Calculated properties

PbTi$_2$O$_5$ (space group Pmmn)
functional: PBEsol
lowest zone-center optical phonon frequency (negative if imaginary): 37.90 cm-1
direction-averaged optical dielectric constant: 5.244
long-wavelength index of refraction (isotropic average): 2.290

Au$_4$Al$_3$ (space group I4/mmm), under +5.4% shear between [110] and [001]
functional: SevenNet-0 (machine-learned potential)
lowest zone-center optical phonon frequency (negative if imaginary): 13.12 cm-1

HfSi3C4 (space group R3m)
functional: r²SCAN
lowest zone-center optical phonon frequency (negative if imaginary): 60.21 cm-1

K$_2$TeI$_4$ (space group I4/mmm)
functional: PBEsol
lowest zone-center optical phonon frequency (negative if imaginary): 27.01 cm-1
direction-averaged optical dielectric constant: 4.553
long-wavelength index of refraction (isotropic average): 2.134

WSi2C3 (space group Imm2)
functional: PBEsol
lowest zone-center optical phonon frequency (negative if imaginary): 168.5 cm-1

MgCd$_2$HgSe$_4$ (space group I$\bar{4}$2m)
functional: LDA
lowest zone-center optical phonon frequency (negative if imaginary): 34.40 cm-1

Sn$_2$SiGe$_2$ (space group R3m), at 4 GPa
functional: PET-OMat-S (machine-learned potential)
lowest zone-center optical phonon frequency (negative if imaginary): 23.40 cm-1

Ta$_3$NbMo$_2$C$_6$ (space group P3m1)
functional: PBEsol
lowest zone-center optical phonon frequency (negative if imaginary): 79.01 cm-1

Ti$_2$NiAg (space group P4/mmm)
functional: PBEsol
lowest zone-center optical phonon frequency (negative if imaginary): 99.61 cm-1
phonon-limited basal-plane resistivity at 300 K: 22.56 uOhm cm
phonon-limited electrical resistivity ρ$_c$ at 300 K: 31.93 uOhm cm
electron-phonon coupling constant λ: 0.599
mean free path l$_e$ of conduction electrons at 300 K: 3.018 nm

SnPb$_2$Se$_3$ (space group P$\bar{3}$m1)
functional: r²SCAN
lowest zone-center optical phonon frequency (negative if imaginary): -25.94 cm-1

Na$_2$Li$_2$CaP$_2$ (space group R$\bar{3}$m), -0.8% uniaxial strain parallel to [1$\bar{1}$00]
functional: PBEsol
lowest zone-center optical phonon frequency (negative if imaginary): 133.6 cm-1

ScIr$_3$ (space group Pm$\bar{3}$m), at the lattice parameters of TiIr$_3$
functional: r²SCAN
lowest zone-center optical phonon frequency (negative if imaginary): 141.5 cm-1

Ti$_3$S$_3$Se$_2$Te (space group R3), at 0.5 GPa
functional: rVV10
lowest zone-center optical phonon frequency (negative if imaginary): 95.86 cm-1

Ti6IrBi (space group Pm-3), +1.5% biaxial strain in the (001) plane, other dimensions held
functional: PBEsol
lowest zone-center optical phonon frequency (negative if imaginary): 90.09 cm-1

2H-gallium(II) sulfide
functional: r2SCAN+D3(BJ)
lowest zone-center optical phonon frequency (negative if imaginary): 22.08 cm-1

Sb3AlNAs3 (space group Cm), -3% biaxial strain in the (001) plane
functional: PBEsol
lowest zone-center optical phonon frequency (negative if imaginary): 22.80 cm-1

GaAl$_2$N$_2$P (space group Cm)
functional: PBEsol
lowest zone-center optical phonon frequency (negative if imaginary): 153.8 cm-1

Zr$_3$S$_3$SeTe$_2$ (space group Cm), (001) biaxial strain, ε = +1.5%
functional: r2SCAN+D3(BJ)
lowest zone-center optical phonon frequency (negative if imaginary): 44.35 cm-1

Sc$_2$AlGaN$_4$ (space group C2/m), (001) biaxial strain, ε = +2.4%
functional: r²SCAN
lowest zone-center optical phonon frequency (negative if imaginary): 97.00 cm-1
direction-averaged optical dielectric constant: 7.627
long-wavelength index of refraction (isotropic average): 2.762

Sr$_3$TaN$_3$ (space group Cmcm), at the lattice parameters of Ca$_3$TaN$_3$
functional: PBEsol
lowest zone-center optical phonon frequency (negative if imaginary): 68.82 cm-1

shcherbinaite (vanadia), under +2.25% shear between [010] and [100]
functional: r2SCAN+D3(BJ)-ATM
lowest zone-center optical phonon frequency (negative if imaginary): 65.64 cm-1
direction-averaged optical dielectric constant: 5.135
long-wavelength index of refraction (isotropic average): 2.266
measured: unstrained V2O5 (Pmmn): electronic permittivity 4, refractive index 2.42

AgCuAl$_2$Te$_4$ (space group I$\bar{4}$2m)
functional: PET-OMat-S+D3(BJ) (machine-learned potential)
lowest zone-center optical phonon frequency (negative if imaginary): 35.03 cm-1
directionally averaged lattice thermal conductivity κ$_L$ at 300 K: 2.438 W/mK
κ$_L$ perpendicular to c at 300 K: 2.717 W/mK
c-axis lattice thermal conductivity at 300 K: 1.880 W/mK
direction-averaged lattice contribution to the thermal conductivity at 300 K with every element isotopically pure: 2.457 W/mK

ScAuAg$_2$ (space group I4/mmm)
functional: PBEsol
lowest zone-center optical phonon frequency (negative if imaginary): 98.78 cm-1
phonon-limited basal-plane resistivity at 300 K: 10.49 uOhm cm
phonon-limited electrical resistivity ρ$_c$ at 300 K: 25.23 uOhm cm
electron-phonon coupling constant λ: 0.199
mean free path l$_e$ of conduction electrons at 300 K: 13.32 nm

Mg$_2$Pd$_3$As (space group R$\bar{3}$m)
functional: PBEsol
lowest zone-center optical phonon frequency (negative if imaginary): -52.70 cm-1